[HSE06 hybrid DFT] Pb3Sn2Se4Te (R3m), [0001]–[1-100] shear strain: +2.25% (remark: doubtful: the cells may differ in a second way, such as a distortion that only some of them made, so their differences needn't come from the stated change): energy relative to the unstrained cell = 0.486 meV/atom, shear stress = 0.684 GPa
[vdW-DF-C09] L12-ordered Pt3Ni, [110]–[001] shear strain: +6.75% (remark: doubtful): energy relative to the unstrained cell = 24.61 meV/atom
[rVV10] Al2Se5 (C2/m), -2% [010] uniaxial strain: energy relative to the unstrained cell = 2.692 meV/atom, uniaxial stress, positive in tension = -1.695 GPa
[DFT (PBEsol)] Ba4N2HBr (R-3m), -1.5% biaxial strain in the (0001) plane: energy relative to the unstrained cell = 2.862 meV/atom, mean in-plane stress, positive in tension = -1.216 GPa
[r2SCAN meta-GGA] rhombohedral C3S, +1% [0001] uniaxial strain: energy relative to the unstrained cell = 0.616 meV/atom, uniaxial stress, positive in tension = 1.448 GPa
[Stillinger-Weber (force field)] Hg4ZnSe2Te3 (R3m), -1% biaxial strain in the (11-20) plane: energy relative to the unstrained cell = 1.381 meV/atom, mean in-plane stress, positive in tension = -0.744 GPa
[r²SCAN+D3(BJ)-ATM] MgAg2SnS4 (P-42m), -1% (001) biaxial strain: energy relative to the unstrained cell = 0.767 meV/atom, mean in-plane stress, positive in tension = -0.516 GPa
[DFT (PBEsol)] Cd6Te5Se (Cm), +1.5% (010) biaxial strain: energy relative to the unstrained cell = 2.971 meV/atom, mean in-plane stress, positive in tension = 0.963 GPa
[DFT (PBEsol)] RaAuSeF (P4/nmm), biaxially strained by -1.5% in the (110) plane, cell otherwise fixed: energy relative to the unstrained cell = 3.987 meV/atom, mean in-plane stress, positive in tension = -1.976 GPa
[r²SCAN+D3(BJ)-ATM] Sr3Ca3SnS8 (R-3m), +1.5% [11-20] uniaxial strain: energy relative to the unstrained cell = 1.327 meV/atom, uniaxial stress, positive in tension = 1.089 GPa
[vdW-DF3-opt1] stannite AZTS, -1% (110) biaxial strain: energy relative to the unstrained cell = 1.784 meV/atom, mean in-plane stress, positive in tension = -0.995 GPa
[r2SCAN meta-GGA] In2P2S2Te5Se (P1), +0.5% uniaxial strain along [010]: energy relative to the unstrained cell = 0.069 meV/atom, uniaxial stress, positive in tension = 0.130 GPa